With PET-OMat-S (machine-learned potential), we obtain for Sn2PbSi (I-42d) an atomic volume of 33 Å³/atom.

Calculations on BaMg₂P₂ (I4/mmm) with DFT (r2SCAN) yield a bulk modulus B of 49 GPa.

Calculations on AlPS4 (I-4) with PET-OMAD-S+D3(BJ) (machine-learned potential) (remark: without LO-TO splitting) yield a highest Γ-point phonon frequency of 548 cm⁻¹.

Calculations on TiCoCuSn (F-43m) with vdW-DF2 yield a formation enthalpy of -0.1 eV per atom.

With DFT (PBEsol), we obtain for ordered Cd₀.₂Mg₀.₄Zn₀.₄S₀.₄Te₀.₆ (Cm) a bulk modulus B of 49 GPa.

With TM, we obtain for CuAl7 (P-1) (on the lattice of AgAl7) a mean density of states in a window of roughly ±0.2 eV centred on E_F of 0.364 states/eV per atom.

Calculations on ordered Sb₂STe₁.₅Se₀.₅ (Pm) with r2SCAN+D3(BJ) yield a computed electronic band gap of 0.4 eV.

With DFT (PBEsol), we obtain for Pt2NiSi6 (P-3m1) a formation enthalpy of -0.5 eV per atom.

With SevenNet-0 (machine-learned potential), we obtain for Ti₂GeO (R-3m) (remark: without LO-TO splitting) a highest Γ-point phonon frequency of 342 cm⁻¹.

Calculations on Al5P2AsSb2 (R3m) (-1% biaxial strain in the (0001) plane) with PET-OMat-S (machine-learned potential) yield an elastic strain energy of 1.986 meV per atom and an average of the two in-plane principal stresses (tension taken as positive) of -1.302 GPa.

With HSE06+D3(BJ), we obtain for CuF2 (Cmce) a computed electronic band gap of 3.9 eV.

Calculations on Sn₂SiC (P3m1) (under uniaxial strain of +2% in the [0001] direction, other dimensions fixed) with DFT (PBEsol) yield a mean density of states in a window of roughly ±0.2 eV centred on E_F of 0.212 states/eV per atom, an elastic strain energy of 4.779 meV per atom and an applied uniaxial stress (σ > 0 for tension) of 3.448 GPa.

With DFT (PBEsol), we obtain for Zr₂Fe₂Sn (Cmmm) a bulk modulus B of 130 GPa.

With DFT (r2SCAN), we obtain for TiTaSb (I4/mmm) (shear strain of +5.4% between the [001] and [110] directions) a mean NN distance of 2.819 Å, a shortest center-to-vertex distance in the Ta coordination polyhedron of 2.853 Å and a largest Ta–ligand distance in the first coordination shell of 3.042 Å.

Calculations on La₅Ag (P4/mmm) with hybrid DFT (HSE06) (remark: without LO-TO splitting) yield a highest Γ-point phonon frequency of 91 cm⁻¹.

With DFT (PBEsol), we obtain for WCrSi₂C₄ (P3m1) a v_t (polycrystal) of 3.874 km s⁻¹ and a θ_D from the mean sound velocity of 581.0 K.

Calculations on SrAgPd₂Ga (I-4m2) with PET-OMAD-S (machine-learned potential) yield an elastic tensor component C44 of 20.68 GPa, a ν_H of 0.399, a polycrystalline longitudinal sound velocity of 3.663 km s⁻¹, a v_t (polycrystal) of 1.500 km s⁻¹ and a θ_D from the mean sound velocity of 185.2 K.

With DD-RSH-CAM, we obtain for InAsS₃Se (P1) a computed minimum direct energy gap of 3.534 eV.

With MS-B86bl, we obtain for BaSrZnGe (Amm2) a formation enthalpy of -0.4 eV per atom.

With DFT (PBEsol), we obtain for Mo3Si4C7 (R3m) an atomic volume of 11 Å³/atom.

With hybrid DFT (HSE06), we obtain for Heusler TiCo₂Si an atomic volume of 12 Å³/atom.

With DFT (PBEsol), we obtain for Fr2ZnTe2 (Ibam) a formation enthalpy of -0.8 eV per atom.

With PET-OMat-S (machine-learned potential), we obtain for V₄ZnAlN₂ (P-6m2) an atomic volume of 12 Å³/atom.

With DFT (PBEsol), we obtain for Sr₂ZnNBi (P2₁/m) (remark: without LO-TO splitting) a highest Γ-point phonon frequency of 606 cm⁻¹.